Simulation summary

Formula; Symmetry; Functional; Elastic stiffness constant C44 [GPa]; Poisson's ratio (Voigt–Reuss–Hill average); Polycrystalline longitudinal sound velocity [km/s]; Polycrystalline shear wave velocity [km/s]; Debye temperature from elastic constants [K]
Ga7As3Bi4; R3m, no. 160; PET-OMAD-S (machine-learned potential); 19.58; 0.304; 3.366; 1.787; 196.6